The O_i-Sb_Si associate in c-silicon (charge +1) was studied in DFT-r2SCAN (remark: such values missed their lab check; one k-point can split like atoms by about 0.3 eV; the frozen core may make Si's shifts 10 to 20% too large), where its initial-state Si 2p BE shift vs. pristine bulk (one atom, 1.4 Å from defect center) equals 0.91 eV, its initial-state Si 2p BE shift vs. pristine bulk (one atom, 2.8 Å from defect center) equals 0.56 eV, its mean Si 2p BE shift vs. defect-free bulk in the initial-state approximation (2 atoms 3.2 Å from the defect centre, lower-valued of 2 groups at this distance) equals 0.14 eV, its initial-state ΔEB(Si 2p) w.r.t. perfect crystal (avg. of 2 atoms at r = 3.2 Å from defect center, higher-valued of 2 site types at this r) equals 0.68 eV, its average change in silicon 2p binding energy from its perfect-crystal value for 2 atoms 3.7 Å from the defect center (initial-state approximation) equals 0.09 eV and its Si 2p binding energy shift from the defect-free crystal in the initial-state approximation, for one atom 3.8 Å from the defect centre (lower value of 2 site types at this distance) equals 0.35 eV.
Within transition-state theory on r2SCAN+rVV10, the reaction Ru(EtCp)* + H2 → RuH(EtCp)* + H* (with that H on an atom that held the fragment) on amorphous HfO2 slab with a surface OH density of 6.7 nm⁻² after a single ligand exchange between Ru(EtCp)2 and O-H* giving O-Ru(EtCp)* and HEtCp (1.19 nm² cell, gas at 10 Pa) (remark: not checked against measurements; one patch of a glass that a learned potential made; the adsorbed molecule has a nearly broken bond; the product can fall back, so it assumes a further step that takes 1 s; the reference surface relaxed to a lower form; with estimated vibrations) is found to have a log10 of the net rate per site in s⁻¹ at 150 °C, ignoring competing reactions of -17.7, a log10 of the net rate per site in s⁻¹ at 250 °C, ignoring competing reactions of -16.3, a log10 of the net rate per site in s⁻¹ at 350 °C, ignoring competing reactions of -15.4 and a log10 of the net rate per site in s⁻¹ at 450 °C, ignoring competing reactions of -14.7.
Within DFT-r2SCAN, an ordered alloy with Sc on 1 of 6 Ga sites in GaN (space group P63mc) (wurtzite structure, neutral Ga5ScN6 cell of symmetry P31m, in tension along [0001], other stresses relaxed) is found to have a minimum Ga–N distance at maximum stress among atoms that are neighbors in the unstrained crystal of 1.95 angstrom, a maximum Ga–N bond length at peak stress (bonds as defined in the unstrained crystal) of 2.30 angstrom, a minimum Sc–N distance at maximum stress among atoms that are neighbors in the unstrained crystal of 2.09 angstrom and a maximum Sc–N bond length at peak stress (bonds as defined in the unstrained crystal) of 2.27 angstrom.
wurtzite AlN with Zn on 4.17% of the cation sites and Zr on 4.17% of the cation sites (stress-free, one quasi-random Al44Zn2Zr2N48 cell, uniform polarization reversal through the layered hexagonal structure) was studied in DFT (LDA) (remark: not checked against measurements), where its switching barrier Eb equals 174.9 meV per formula unit, its energy of the switched state relative to the initial state, with the dopant sites unchanged equals 2.7 meV per formula unit and its c-axis spontaneous polarization, half the polarization change on switching equals 132.1 μC cm⁻².